First-principles data

Crystal, Space group, System, experiment, Theory, Remark, Result
Cu4Mg4EuCa, P-1, -, -, DFT (PBEsol), -, volumetric mass density 4.315 g/cm^3; avg. NN distance rNN 2.650 Å; lattice parameter a 5.539 Å; b 6.570 Å; c-axis length 6.572 Å; average distance from the Eu site to its 6 nearest neighbors 3.028 Å
SnS2O6, P-3m1, -, -, r2SCAN+D3(BJ), -, volumetric mass density 3.595 g/cm^3; avg. NN distance rNN 1.575 Å; lattice parameter a 5.202 Å; average distance from the Sn site to its 6 nearest neighbors 2.028 Å
AlCo3Ta2, Cmmm, -, -, r2SCAN meta-GGA, -, volumetric mass density 11.94 g/cm^3; avg. NN distance rNN 2.481 Å; lattice parameter a 4.229 Å; b 13.21 Å; c-axis length 2.818 Å; average distance from the Ta site to its 8 nearest neighbors 2.636 Å
TlScK2Cl6, R3, "R3 ordering, 30% unlike pairs", -, HSE06 hybrid DFT, -, volumetric mass density 2.794 g/cm^3; avg. NN distance rNN 2.695 Å; lattice parameter a 7.607 Å; c-axis length 38.44 Å
MoTiNb2Se8, Pmm2, -, -, r2SCAN+D3(BJ), -, volumetric mass density 6.142 g/cm^3; avg. NN distance rNN 2.562 Å; lattice parameter a 3.411 Å; b 12.78 Å; c-axis length 5.964 Å; average distance from the Ti site to its 6 nearest neighbors 2.564 Å
AlMnSbS, R3m, -, -, r2SCAN meta-GGA, not the ground state, volumetric mass density 3.792 g/cm^3; avg. NN distance rNN 2.444 Å; lattice parameter a 4.220 Å; c-axis length 20.08 Å; average distance from the Mn site to its 4 nearest neighbors 2.581 Å
GaCd2AgS4, Pm, -, "GaCd2AgS4 (orthorhombic, Pmn21): density = 4.726 g/cm³ (X-ray density)", r2SCAN meta-GGA, -, volumetric mass density 4.634 g/cm^3; avg. NN distance rNN 2.375 Å; lattice parameter a 6.689 Å; b 3.981 Å; c-axis length 7.141 Å; conventional unit cell angle β 90.67 degrees
MgLi2I4, Cmmm, -, -, HSE06 hybrid DFT, -, volumetric mass density 4.202 g/cm^3; avg. NN distance rNN 2.942 Å; lattice parameter a 8.549 Å; b 12.01 Å; c-axis length 4.202 Å; mean distance between the I site and its first-shell neighbors 2.974 Å
Ta10Si6C, P-31m, -, -, r2SCAN meta-GGA, -, volumetric mass density 12.90 g/cm^3; avg. NN distance rNN 2.457 Å; lattice parameter a 7.520 Å; c-axis length 5.230 Å; mean distance between the Ta site and its first-shell neighbors 2.572 Å
Hf4Ba5O13, I4/mmm, -, -, r2SCAN meta-GGA, -, volumetric mass density 8.024 g/cm^3; avg. NN distance rNN 2.248 Å; lattice parameter a 4.162 Å; c-axis length 38.43 Å; mean distance between the O site and its first-shell neighbors 2.082 Å
MnLaC2, P41, -, -, r2SCAN meta-GGA, -, volumetric mass density 6.242 g/cm^3; avg. NN distance rNN 1.890 Å; lattice parameter a 3.942 Å; c-axis length 14.92 Å; average distance from the Mn site to its 4 nearest neighbors 2.050 Å
PbSi6C3, R3m, -, -, r2SCAN+rVV10, -, volumetric mass density 4.603 g/cm^3; avg. NN distance rNN 2.036 Å; lattice parameter a 3.156 Å; c-axis length 51.67 Å; mean distance between the Pb site and its first-shell neighbors 2.579 Å
CdAl4P4Te, R3m, -, -, HSE06 hybrid DFT, -, volumetric mass density 3.452 g/cm^3; avg. NN distance rNN 2.419 Å; lattice parameter a 3.957 Å; c-axis length 50.22 Å; average distance from the Te site to its 4 nearest neighbors 2.726 Å
Zn2Lu, P6/mmm, -, -, r2SCAN meta-GGA, -, volumetric mass density 9.100 g/cm^3; avg. NN distance rNN 2.696 Å; lattice parameter a 4.376 Å; c-axis length 3.364 Å; average distance from the Zn site to its 3 nearest neighbors 2.526 Å
MgK2Rb2P2, R-3m, -, -, DFT (PBEsol), -, volumetric mass density 2.109 g/cm^3; avg. NN distance rNN 2.918 Å; lattice parameter a 5.849 Å; c-axis length 26.74 Å; average distance from the Mg site to its 2 nearest neighbors 2.388 Å
MgCd2Se2Te, P3m1, -, -, r2SCAN meta-GGA, -, volumetric mass density 4.888 g/cm^3; avg. NN distance rNN 2.644 Å; lattice parameter a 4.413 Å; c-axis length 10.77 Å; average distance from the Mg site to its 4 nearest neighbors 2.701 Å
MnVSe5, P21/m, -, -, r2SCAN+rVV10, -, volumetric mass density 5.529 g/cm^3; avg. NN distance rNN 2.436 Å; lattice parameter a 9.052 Å; b 3.560 Å; c-axis length 10.23 Å; conventional unit cell angle β 114.2 degrees
Pd6OsZn, P4/mmm, -, -, r2SCAN meta-GGA, -, volumetric mass density 12.69 g/cm^3; avg. NN distance rNN 2.724 Å; lattice parameter a 3.875 Å; c-axis length 7.791 Å; average distance from the Os site to its 12 nearest neighbors 2.726 Å
La4GePTe2, Imma, "Imma ordering, 62% unlike pairs", -, r2SCAN meta-GGA, -, volumetric mass density 5.979 g/cm^3; avg. NN distance rNN 3.097 Å; lattice parameter a 8.901 Å; b 12.68 Å; c-axis length 9.001 Å
Y3Ni4Zn2, C2/m, -, -, r2SCAN meta-GGA, -, volumetric mass density 6.839 g/cm^3; avg. NN distance rNN 2.551 Å; lattice parameter a 8.168 Å; b 4.623 Å; c-axis length 8.227 Å; conventional unit cell angle β 98.76 degrees
A15 AuNb3, -, [001] axis strained uniaxially by +1.5%, -, r2SCAN meta-GGA, -, volumetric mass density 11.06 g/cm^3; avg. NN distance rNN 2.679 Å; minimum distance from Au to its nearest neighbors 2.908 Å; first-shell Au bond distance (max.) 2.944 Å; ⟨ε⊥⟩ -0.362 %
Nb2LiNaTe4, P-3m1, -, -, DFT (PBEsol), -, volumetric mass density 6.455 g/cm^3; avg. NN distance rNN 2.844 Å; lattice parameter a 3.736 Å; c-axis length 15.45 Å; average distance from the Te site to its 6 nearest neighbors 2.900 Å
BaAlCuS3, Cmcm, -, -, r2SCAN meta-GGA, -, volumetric mass density 4.461 g/cm^3; avg. NN distance rNN 2.454 Å; lattice parameter a 3.765 Å; b 13.24 Å; c-axis length 9.681 Å; average distance from the Al site to its 6 nearest neighbors 2.513 Å
Y4GeBiSe2, Imma, Imma order with 46% unlike pairs, -, r2SCAN meta-GGA, -, volumetric mass density 6.241 g/cm^3; avg. NN distance rNN 2.936 Å; lattice parameter a 8.409 Å; b 8.441 Å; c-axis length 11.92 Å